Computed values

Task: estimate the DFT-r2SCAN result for B2MgO6Sn (space group R-3) (for T = 600 K).
Answer: lattice thermal conductivity (a) 8.3 W/(m K), lattice thermal conductivity (b) 8.3 W/(m K) and lattice thermal conductivity (c) 5.7 W/(m K)

Q: What does DFT-r2SCAN give for BiZn2VO6 (space group P-1) (at 300 K)?
A: The lattice thermal conductivity (a) is 1.7 W/(m K), the lattice thermal conductivity (b) is 2.1 W/(m K) and the lattice thermal conductivity (c) is 1.4 W/(m K).

Task: estimate the DFT-r2SCAN result for Sc6WO12 (scandium tungsten oxide) (space group R-3) (for T = 300 K).
Answer: lattice thermal conductivity 6.0 W/(m K), isotopically pure lattice thermal conductivity 6.0 W/(m K), lattice thermal conductivity in 100 nm grains 4.1 W/(m K), lattice thermal diffusivity 2.2 mm²/s, isochoric heat capacity 2.75 MJ/(m³ K) and heat capacity weighted anharmonic linewidth percent of frequency 2.6

Q: What does DFT-r2SCAN give for LaCuMgSe3 (space group P21/m) (at 300 K)?
A: The lattice thermal conductivity (a) is 1.4 W/(m K), the lattice thermal conductivity (b) is 2.4 W/(m K) and the lattice thermal conductivity (c) is 1.7 W/(m K).

Q: What does DFT-r2SCAN give for B5BaF3O7 (space group Cmc21) (for T = 300 K)?
A: The lattice thermal conductivity (a) is 1.3 W/(m K), the lattice thermal conductivity (b) is 0.54 W/(m K) and the lattice thermal conductivity (c) is 1.6 W/(m K).

Q: What does DFT-r2SCAN give for YSc5N6 (yttrium scandium nitride) (space group C2/m) (for T = 300 K)?
A: The lattice thermal conductivity (a) is 14 W/(m K), the lattice thermal conductivity (b) is 14 W/(m K) and the lattice thermal conductivity (c) is 15 W/(m K).

Task: estimate the DFT-r2SCAN result for CaO6SbTa (space group P-31c) (for T = 600 K).
Answer: lattice thermal conductivity (a) 3.9 W/(m K), lattice thermal conductivity (b) 3.9 W/(m K) and lattice thermal conductivity (c) 1.7 W/(m K)

Q: What does DFT-r2SCAN give for AuIrS2 (gold iridium sulfide) (space group P63/mmc) (for T = 300 K)?
A: The lattice thermal conductivity (a) is 38 W/(m K), the lattice thermal conductivity (b) is 38 W/(m K) and the lattice thermal conductivity (c) is 49 W/(m K).

Q: What does r2SCAN+rVV10 give for AsBaCaMgSb (space group Cmc21) (for T = 300 K)?
A: The lattice thermal conductivity is 2.1 W/(m K), the isotopically pure lattice thermal conductivity is 2.1 W/(m K), the lattice thermal conductivity in 100 nm grains is 1.5 W/(m K), the lattice thermal diffusivity is 1.6 mm²/s, the isochoric heat capacity is 1.30 MJ/(m³ K) and the heat capacity weighted anharmonic linewidth percent of frequency is 1.5.

Q: What does DFT-r2SCAN give for SrTaO3 (space group Pnma) (at 600 K) (remark: metallic, and in good metals electrons carry most of the heat; the lattice part leaves out scattering by electrons, so may be too high)?
A: The lattice thermal conductivity (a) is 3.0 W/(m K), the lattice thermal conductivity (b) is 3.1 W/(m K) and the lattice thermal conductivity (c) is 3.0 W/(m K).

Task: estimate the r2SCAN+U result for CoPO4 (space group Pnma) (at 600 K).
Answer: lattice thermal conductivity (a) 3.6 W/(m K), lattice thermal conductivity (b) 3.1 W/(m K) and lattice thermal conductivity (c) 3.6 W/(m K)

Q: What does DFT-r2SCAN give for GdBiO4 (gadolinium bismuth oxide) (space group C2/c) (for T = 600 K)?
A: The lattice thermal conductivity is 2.4 W/(m K), the isotopically pure lattice thermal conductivity is 2.4 W/(m K), the lattice thermal conductivity in 100 nm grains is 2.0 W/(m K), the lattice thermal diffusivity is 0.83 mm²/s, the isochoric heat capacity is 2.87 MJ/(m³ K) and the heat capacity weighted anharmonic linewidth percent of frequency is 5.3.

Task: estimate the r2SCAN+U result for double perovskite Ca2CoO6Te (for T = 300 K).
Answer: lattice thermal conductivity 5.1 W/(m K), isotopically pure lattice thermal conductivity 5.1 W/(m K), lattice thermal conductivity in 100 nm grains 3.8 W/(m K), lattice thermal diffusivity 1.9 mm²/s, isochoric heat capacity 2.74 MJ/(m³ K) and heat capacity weighted anharmonic linewidth percent of frequency 2.1

Q: What does r2SCAN+U give for MgFeSiO4 (space group Pnma) (at 600 K)?
A: The lattice thermal conductivity is 3.6 W/(m K), the isotopically pure lattice thermal conductivity is 3.7 W/(m K), the lattice thermal conductivity in 100 nm grains is 3.2 W/(m K), the lattice thermal diffusivity is 1.1 mm²/s, the isochoric heat capacity is 3.45 MJ/(m³ K) and the heat capacity weighted anharmonic linewidth percent of frequency is 3.8.

Task: estimate the DFT-r2SCAN result for BaMn2P2 (barium manganese phosphide) (space group I4/mmm) (for T = 300 K).
Answer: lattice thermal conductivity (a) 6.8 W/(m K), lattice thermal conductivity (b) 6.8 W/(m K) and lattice thermal conductivity (c) 3.5 W/(m K)

Q: What does r2SCAN+rVV10 give for BaCa2Se3 (barium calcium selenide) (space group P-3m1) (for T = 600 K)?
A: The lattice thermal conductivity (a) is 2.5 W/(m K), the lattice thermal conductivity (b) is 2.5 W/(m K) and the lattice thermal conductivity (c) is 2.2 W/(m K).

Task: estimate the r2SCAN+rVV10 result for CuIn2PSe2 (space group I-4m2) (for T = 300 K).
Answer: lattice thermal conductivity (a) 10 W/(m K), lattice thermal conductivity (b) 10 W/(m K) and lattice thermal conductivity (c) 7.8 W/(m K)

Task: estimate the r2SCAN+U result for CoFeCrO4 (cobalt iron chromium oxide) (space group Imma) (for T = 300 K).
Answer: lattice thermal conductivity 28 W/(m K), isotopically pure lattice thermal conductivity 28 W/(m K), lattice thermal conductivity in 100 nm grains 12 W/(m K), lattice thermal diffusivity 9.4 mm²/s, isochoric heat capacity 3.00 MJ/(m³ K) and heat capacity weighted anharmonic linewidth percent of frequency 0.82

Q: What does DFT-r2SCAN give for Li8O6Si (space group P63cm) (for T = 600 K)?
A: The lattice thermal conductivity (a) is 4.5 W/(m K), the lattice thermal conductivity (b) is 4.5 W/(m K) and the lattice thermal conductivity (c) is 4.0 W/(m K).

Q: What does r2SCAN+U give for layered Li2MnO3 (for T = 600 K)?
A: The lattice thermal conductivity is 4.7 W/(m K), the isotopically pure lattice thermal conductivity is 4.7 W/(m K), the lattice thermal conductivity in 100 nm grains is 4.1 W/(m K), the lattice thermal diffusivity is 1.0 mm²/s, the isochoric heat capacity is 4.60 MJ/(m³ K) and the heat capacity weighted anharmonic linewidth percent of frequency is 7.0.